First-principles data

Ba2Cd2As2O [P63/mmc, #194] by r2SCAN+rVV10 shifted to the HSE06 gap -> theoretical E_onset − E_g 0.04 eV, threshold energy for direct absorption of 10 per micrometer 2.22 eV, coefficient of direct absorption for 589 nm light 8.5 per μm, theoretical maximum power conversion efficiency of a 0.5 μm thick solar cell from direct absorption 29.8 %
TlCuO [I-4m2] by r2SCAN meta-GGA -> Cu–O nearest-neighbor distance 1.84 Å, Tl–O nearest-neighbor distance 2.45 Å
ordered Hg0.5Zn0.5Cl [I4/mcm, #140] by r2SCAN+rVV10 shifted to the HSE06 gap -> n(E ⊥ c) at 589 nm 1.89, refractive index along the c axis at 589 nm 1.49
C7H10O5 [P1, #1] by r2SCAN+rVV10 -> m_h at 9° to the (001) plane normal 15 m₀, hole effective mass perpendicular to the ac plane 19 m₀, hole effective mass at 3° from the a axis 29 m₀
intermetallic Hf3Mn2Pt [P4/mmm, #123] by r2SCAN meta-GGA -> L* (CIELAB colour) 78, color coordinate a* 1, b* (CIELAB color) 0.00, colour coordinate C* (CIELAB) 1
strontium protactinium plutonium arsenide (Sr3Pa2PuAs6) [C2/m, #12] by r2SCAN+rVV10 -> 6d-projected electron count per Pa site in the occupied bands 2.8, 5f-projected electron count per Pa site in the occupied bands 1.6, mean energy of the filled protactinium 5f states measured from the Fermi level -1.46 eV, 6d-projected electron count per Pu site in the occupied bands 2.2, 5f-projected electron count per Pu site in the occupied bands 5.3, mean energy of the filled plutonium 5f states measured from the Fermi level -1.20 eV
intermetallic Cu3Ag4 [I4/mmm, #139] by r2SCAN meta-GGA -> theoretical energy band gap 0.0 eV
BaLaRh2In4 [Amm2] by r2SCAN meta-GGA -> density of electronic states at ε_F 0.37 per eV per atom